| compound | space group | case | functional | remark | result | observed |
|---|---|---|---|---|---|---|
| GeSiO4 | P-421m | (001) surface, 16.7 Å film | DFT (r2SCAN) | - | theoretical smallest direct gap 1.621 eV | - |
| FeTaSi | Pnma, no. 62 | (1 0 0)-oriented surface, 6.1 Å film | r2SCAN+rVV10 | - | work function 4.98 eV | - |
| LaPtPdIn | P63mc | (10-10) surface, 4.0 Å film | optB86b-vdW | - | work function 3.38 eV | - |
| In2Ce3 | Immm, no. 71 | - | DFT-PBEsol | - | volume 27.1 Å³ per atom | - |
| AgY4 | I4/mmm, no. 139 | (1 0 1)-oriented surface, 3.5 Å film | SOGGA | doubtful: it includes the strain energy of another functional's geometry | surface energy 1.22 J/m² | - |
| MAX-phase GaTi2N | - | - | DFT (LDA) | - | density of states within about 0.4 eV of the Fermi level 0.433 states/eV per atom | - |
| Pd4RuTi3 | P4/mmm, no. 123 | Pt dopant on a Pd site (next to 8 Pd, 1 Ru and 5 Ti), 1 in 16 | r2SCAN+SOC | - | density of states within about 0.4 eV of the Fermi level 0.496 states/eV per atom | - |
| PtNi | - | (001) surface slab, about 8 Å thick, with Fe for the outermost Ni | DFT (r2SCAN) | - | work function 5.23 eV | - |
| Rh2YAs2 | P4/nmm, no. 129 | neutral interstitial Rh, 30-atom cell, from the pure elements | hybrid DFT (HSE06) | doubtful: it includes the strain energy of another functional's geometry | formation energy 1.29 eV | - |
| PbLaO | P4/nmm, no. 129 | - | DFT-PBEsol | - | volume 23.5 Å³ per atom | - |
| In2AgNi2 | P3m1, no. 156 | - | DFT (r2SCAN) | - | lattice constant a 4.304 Å; lattice constant c 5.277 Å; density 8.922 g/cm³; mean distance to the nearest neighbour 2.578 Å; shortest distance between two atoms 2.529 Å | - |
| AuPt3 | P4/mmm, no. 123 | (1 1 0)-oriented surface, 3.9 Å film | DFT-PBEsol | - | work function 5.78 eV | - |
| K2NiF4-type SnBa2O4 | - | (1 0 0)-oriented surface, 6.2 Å film | DFT (r2SCAN) | - | theoretical smallest direct gap 2.437 eV | - |
| ordered In0.375Al0.625P0.125As0.875 | R3m, no. 160 | neutral As vacancy defect (site 1 of 7), 48-atom cell, from the pure elements | hybrid DFT (HSE06) | doubtful: it includes the strain energy of another functional's geometry | formation energy 4.69 eV | - |
| ordered Cd0.6Hg0.4Te | Imm2, no. 44 | - | DFT-PBEsol | - | shear modulus (Hill average) 14.00 GPa; Young's modulus (Hill average) 37.75 GPa; Poisson's ratio (Hill average) 0.348; longitudinal speed of sound in a polycrystal 3.005 km/s; transverse speed of sound in a polycrystal 1.450 km/s; elastic Debye temperature 149.3 K | - |
| Rh2Zr | Pnma, no. 62 | - | vdW-DF-cx | - | density of states within about 0.4 eV of the Fermi level 0.702 states/eV per atom | - |
| Zn4La | Cmcm, no. 63 | - | DFT-PBEsol | - | density of states within about 0.4 eV of the Fermi level 0.599 states/eV per atom | - |
| ZnCu2AgSc4 | R-3m, no. 166 | Pt dopant on a Cu site, 1 in 8 | DFT (r2SCAN) | - | density of states within about 0.4 eV of the Fermi level 0.735 states/eV per atom | - |
| RhKCs2F6 | Fm-3m, no. 225 | neutral antisite Cs on the K sublattice, 40-atom cell, from the pure elements | DFT-PBEsol | - | formation energy 0.92 eV | - |
| Ga2Te3 | Cm, no. 8 | neutral Ga vacancy defect, 35-atom cell, Te-rich | MACE-MPA-0 (machine-learned potential) | - | formation energy 0.67 eV | - |
| CuAgCa4N2 | Amm2, no. 38 | (0 1 0)-oriented surface, 8.8 Å film | r2SCAN+D3(BJ) | - | surface energy 1.28 J/m² | - |
| Ti3InAl2 | P4/mmm | (110) surface, 4.0 Å film | PET-OMat-S (machine-learned potential) | - | surface energy 1.39 J/m² | - |
| ordered Mg0.25Hg0.25Zn0.5Te0.25Se0.75 | P1, no. 1 | - | DFT-PBEsol | - | formation energy -0.61 eV per atom | - |
| Cr4GeC2As | P-6m2, no. 187 | N dopant on a C site, 1 in 8 | hybrid DFT (HSE06) | doubtful | net spin moment of the cell 45.02 μB | - |
| B4 MgSe | - | Sb dopant on a Se site, 1 in 24 | hybrid DFT (HSE06) | - | theoretical widest gap near the Fermi level 1.524 eV; theoretical gap between filled and empty levels 1.178 eV; net spin moment of the cell 1 μB; largest spin moment on one atom 0.444 μB | undoped MgSe (zinc blende, F-43m): band gap = 4.05 eV (300 K) |
| Mn2CuSe4 | I41/amd, no. 141 | Co dopant on a Mn site, 1 in 8 | DFT (r2SCAN) | - | lattice constant a 7.340 Å; lattice constant c 10.40 Å; mean distance from the doped site to its 6 nearest neighbours 2.423 Å; change in volume per atom -1.922 % | - |
| Bi2ZnF12 | - | neutral F vacancy defect (site 1 of 6) in a sheet, 30-atom cell | DFT (r2SCAN) | doubtful | ionization energy 8.37 eV | - |
| CoAuS2 | P2/c, no. 13 | neutral antisite S on the Au sublattice, 32-atom cell, from the pure elements | hybrid DFT (HSE06) | doubtful: it includes the strain energy of another functional's geometry | formation energy 1.34 eV | - |
| MoTaHf2Si2 | Pmc21, no. 26 | Nb dopant on a Ta site, 1 in 4 | MS-B86bl | doubtful: it includes the strain energy of another functional's geometry | substitution energy -0.06 eV | - |
| ordered RuPdSb0.25As0.75 | P-43m, no. 215 | - | optB86b-vdW | - | formation energy -0.08 eV per atom | - |
| TiWO4 | P21212, no. 18 | (1 0 0)-oriented surface, 9.3 Å film | DFT (r2SCAN) | - | ionization energy 5.50 eV | - |
| AlBP2 | Pmn21, no. 31 | (1 0 0)-oriented surface, 15.5 Å film | DFT-PBEsol | - | surface energy 0.55 J/m² | - |